DFT results

Calculations on t-phase Hf0.75Zr0.25O2 (P42/nmc) with 6.25% Ga (cation-site basis) and 1.56% compensating O vacancies (O-site basis) (zero pressure, one Hf23Zr7Ga2O63 SQS) with hybrid DFT (HSE06) (remark: not checked against measurements; the tetragonal cell is distorted, and is tetragonal only on average) yield a shortest edge of the pseudocubic cell of 5.071 Å, a middle edge of the pseudocubic cell of 5.086 Å and a longest edge of the pseudocubic cell of 5.193 Å.
Calculations on LaRu2P2 (space group I4/mmm) (cell and coordinates from the r²SCAN meta-GGA) with r²SCAN with spin–orbit coupling + Boltzmann transport with a constant relaxation time (remark: the same calculation in r2SCAN missed its lab check on Hall coefficients for a constant mean free path) yield an ordinary weak-field Hall coefficient at 295 K (negative if electron-like) (field along a) of 2.02 ×10⁻¹⁰ m³/C, an ordinary weak-field Hall coefficient at 295 K (negative if electron-like) (field along c) of -4.62 ×10⁻¹⁰ m³/C and an ordinary weak-field Hall coefficient at 295 K (negative if electron-like) (averaged over directions) of -0.193 ×10⁻¹⁰ m³/C.
With DFT (PBEsol), we obtain for interstitial C at the 52.2° Σ75 asymmetric GB in bcc Mo with (3 -4 0)/(2 -11 10) planes (140 sites prescreened with a machine-learned potential, this one at rank 42 from the most stable, 0.67 solute atoms per square nanometre) (remark: not checked against measurements) a segregation energy from its most stable site in bulk Mo (negative if bound) of -1.45 eV.
With hybrid DFT (HSE06), we obtain for an O atom (bonded to 1 Al at 1.77 Å and 2 In at 2.07 to 2.10 Å; 0.3 Å into the InP from the interface) in a stack of Al2O3 on In-terminated InP(001) (remark: one small model of the interface) an intrinsic-atomic-orbital (IAO) charge of O (ground state) of -0.90 e.